{"formula": "geikielite (magnesium metatitanate)", "xc": "revPBE", "ω_max(Γ) with LO-TO splitting [cm-1]": 768}
{"formula": "3R-LaCuO2", "xc": "PBE0", "ω_max(Γ) with LO-TO splitting [cm-1]": 701}
{"formula": "orthorhombic yttrium orthoferrite", "xc": "PBE+D3", "ω_max(Γ) with LO-TO splitting [cm-1]": 556}
{"formula": "V2GeC MAX phase", "xc": "BEEF-vdW", "remark": "the same as without the splitting, since it is a metal in BEEF-vdW", "ω_max(Γ) with LO-TO splitting [cm-1]": 670}
{"formula": "tetrapotassium hexaniobate", "sg": "#33", "xc": "PBEsol", "ω_max(Γ) with LO-TO splitting [cm-1]": 922}
{"formula": "berndtite (tin(IV) sulfide)", "sg": "#164", "xc": "B3LYP", "remark": "it relaxed far from the starting structure", "ω_max(Γ) with LO-TO splitting [cm-1]": 345}
{"formula": "1T-titanium diselenide", "xc": "BEEF-vdW", "remark": "the same as without the splitting, since it is a metal in BEEF-vdW", "ω_max(Γ) with LO-TO splitting [cm-1]": 281}
{"formula": "alpha-Sn", "sg": "Fd-3m", "xc": "HSE06", "remark": "the same as without the splitting, since it has no polar mode", "ω_max(Γ) with LO-TO splitting [cm-1]": 194, "measured": "zone-centre LO phonon 197 cm⁻¹ (α, 300 K)"}
{"formula": "KEuGeS4", "sg": "#4", "xc": "vdW-DF3-opt2", "remark": "the same as without the splitting, since it is a metal in vdW-DF3-opt2", "ω_max(Γ) with LO-TO splitting [cm-1]": 396}
{"formula": "xenotime holmium orthophosphate", "xc": "HSE06+D3", "ω_max(Γ) with LO-TO splitting [cm-1]": 1223}
{"formula": "lithium metagermanate", "sg": "#36", "xc": "HSE06+D3", "ω_max(Γ) with LO-TO splitting [cm-1]": 933}
{"formula": "CdSiP2", "sg": "I-42d", "xc": "PBEsol, harmonic, on the crystal relaxed again in that", "ω_max(Γ) with LO-TO splitting [cm-1]": 496}